| compound | symmetry | case | theory | remark | result |
|---|---|---|---|---|---|
| 3C-SiC | F-43m | N on C's site next to O on C's site | HSE | - | transition level above valence band (+3/+2) 1.51 eV; transition level below conduction band (+3/+2) 0.72 eV; transition level above valence band (+2/+1) 1.88 eV; transition level below conduction band (+2/+1) 0.35 eV |
| InTe | R3m, No. 160 | Sb at the Te position (SbTe), Wyckoff position 3a (0, 0, 0.49) | r²SCAN+rVV10 with HSE06 band edges | - | transition level above valence band (0/-1) 0.03 eV; transition level below conduction band (0/-1) 0.99 eV |
| CsBiNb2O7 | Pmc21 | (100) surface, ending in half a plane of Cs over O, from the bulk band edges | HSE | - | electron affinity 0.85 eV |
| AsCeNi(0001) | P-6m2, No. 187 | top layer a half layer of Ce, then NiAs | r²SCAN | - | tensile surface stress averaged over directions -0.6 N/m |
| AlCOSc(10-10) | P6₃mc, No. 186 | top layer a half layer of Al₂O₂, then ScC, from the bulk band edges | r²SCAN | - | ionization energy 4.14 eV |
| Ag2CdGeTe3Se | Cm | Cr on Ge's site | r²SCAN+rVV10 with HSE06 band edges | further charges may be stable | transition level above valence band (0/-1) 0.58 eV; transition level below conduction band (0/-1) 0.06 eV |
| Ga₂O₃ | Pbcn, No. 60 | interstitial O (Oᵢ) | r²SCAN with HSE06 band edges | - | unpaired electrons (charge +2) 0.00; unpaired electrons (charge +1) 1; unpaired electrons (charge 0) 0.00; unpaired electrons (charge -2) 0.00 |
| Fe₂RhSe₄ | C2/m, No. 12 | - | r²SCAN+rVV10 | - | nearest neighbours (Fe–Se) 2.43 Å; nearest neighbours (Rh–Se) 2.53 Å |
| ordered In₀.₂₅Ga₀.₇₅N | P3m1, No. 156 | C at the N position (CN), Wyckoff position 1b at (1/3, 2/3, 0.44) | r²SCAN with HSE06 band edges | further charges may be stable | unpaired electrons (charge 0) 1; unpaired electrons (charge -1) 0.00 |
| AlO₄P-31(11-20) | R-3, No. 148 | top layer O, then AlPO, from the bulk band edges | HSE | - | electron affinity 1.99 eV |
| Ca3Al2N4 | C2/c | N on Al's site, in the growth that favours it most | r²SCAN with HSE06 band edges | - | formation energy with Fermi level at valence band top (charge +2) 2.72 eV; formation energy with Fermi level at valence band top (charge +1) 4.05 eV; formation energy with Fermi level at valence band top (charge 0) 5.29 eV; formation energy with Fermi level at valence band top (charge -1) 7.16 eV; formation energy with Fermi level at valence band top (charge -2) 9.11 eV; formation energy with Fermi level at valence band top (charge -3) 11.78 eV |
| HfMn6Sn6 | P6/mmm | (0001) surface, ending in half a plane of Sn over Sn | r²SCAN | - | surface energy 0.88 J/m2 |
| Zn2SnGeAs4 | I-4 | (110) surface, ending in As over ZnGe, from the bulk band edges | r²SCAN | - | electron affinity 4.65 eV |
| At₄GeO₁₂ | P-1, No. 2 | N at the O position (NO), 2i site, fractional coordinates 0.19, 0.04, 0.19, in equilibrium with the competing phases the host would decompose into | r²SCAN with HSE06 band edges | further charges may be stable | formation energy with Fermi level at valence band top (charge +3) 1.04 eV; formation energy with Fermi level at valence band top (charge +2) 2.46 eV; formation energy with Fermi level at valence band top (charge 0) 4.86 eV; formation energy with Fermi level at valence band top (charge -1) 6.06 eV |
| LaSbS2Br2 | P21/c | Sb on La's site, site 4e at 0.38 0.62 0.26 | r²SCAN+rVV10 with HSE06 band edges | further charges may be stable | zero phonon line (hole capture at charge -1) 2.15 eV; relaxation energy (hole capture at charge -1) 0.77 eV; mean phonon energy (hole capture at charge -1) 13 meV; lower bound on the Huang Rhys factor (hole capture at charge -1) 61.1; classical barrier to nonradiative capture (hole capture at charge -1) 0.62 eV; emission peak if radiative (hole capture at charge -1) 1.38 eV |
| TaCrSi | P-62m | (11-21) surface, ending in 2 Si over 2 Ta and, on the other side, ending in CrSi over Ta | r²SCAN | - | mean surface energy 2.72 J/m²; mean tensile surface stress averaged over directions 1.8 N/m |